Calculated properties

SnSiGe2 [Cm], -2% biaxial strain in the (100) plane by PET-OMAD-S (machine-learned potential) → energy relative to the unstrained cell 7.360 meV/atom, mean in-plane stress, positive in tension -2.409 GPa
tungsten monocarbide [No. 186], +2.4% (0001) biaxial strain by MACE-MPA-0 (machine-learned potential) → energy relative to the unstrained cell 23.04 meV/atom, mean in-plane stress, positive in tension 12.04 GPa
Ge2SSe, nanosheet, uniaxial strain of +4% parallel to the shortest primitive vector, no Poisson relaxation by LDA → energy relative to the unstrained cell 10.60 meV/atom, uniaxial stress, positive in tension 2.112 N/m
alpha-PbO2-type titanium(IV) oxide, -0.5% (010) biaxial strain by PET-MAD-S 1.6+D3(BJ) (machine-learned potential) → energy relative to the unstrained cell 0.536 meV/atom, mean in-plane stress, positive in tension -1.721 GPa
In2Ag8AuSb [No. 38], -0.8% (001) biaxial strain by MACE-MPA-0 (machine-learned potential) → energy relative to the unstrained cell 0.624 meV/atom, mean in-plane stress, positive in tension -0.634 GPa
BaCaNb2O6 [P4/mmm], -0.75% biaxial strain in the (110) plane by PET-OMat-S (machine-learned potential) → energy relative to the unstrained cell 1.386 meV/atom, mean in-plane stress, positive in tension -2.124 GPa
GeSiN2O [No. 8], -1.5% uniaxial deformation along [100], cell otherwise fixed by PBE → energy relative to the unstrained cell 2.063 meV/atom, uniaxial stress, positive in tension -3.075 GPa
Ga2InAs2Sb [No. 156], (0001) biaxial strain, ε_∥ = +4.5%, ε_⊥ = 0 by PBEsol → energy relative to the unstrained cell 40.86 meV/atom, mean in-plane stress, positive in tension 5.079 GPa
Cd2SSe [No. 115], +3% (001) biaxial strain by Stillinger-Weber (force field) → energy relative to the unstrained cell 14.59 meV/atom, mean in-plane stress, positive in tension 2.860 GPa
Pb2Cs2Br5I [No. 65], -0.8% (010) biaxial strain by PBEsol → energy relative to the unstrained cell 0.988 meV/atom, mean in-plane stress, positive in tension -0.446 GPa
ZnMg2O3 [No. 164], +1% (0001) biaxial strain by BLYP → energy relative to the unstrained cell 1.603 meV/atom, mean in-plane stress, positive in tension 2.137 GPa
CoNiSb6 [C2/m], +2% biaxial strain in the (001) plane by PBE → energy relative to the unstrained cell 8.425 meV/atom, mean in-plane stress, positive in tension 2.717 GPa